First-principles data

* rearranged amorphous Al2O3 with OH, then modified by adding 5.4 HF per nm², recoil ejection of H2O from the surface, H2O kicked as a whole along the outward surface normal, no covalent bonds to the surface, O 0.96 Å below the highest atom, 1.11 nm² cell, 0 K: r2SCAN molecular dynamics (remark: not checked against measurements; a learned potential made the glass) kinetic energy left in the outward centre-of-mass motion of H2O once free of the surface, estimated for a recoil of 1.199 eV 0.08 eV, kinetic energy left in the outward centre-of-mass motion of H2O once free of the surface, estimated for a recoil of 1.998 eV 0.84 eV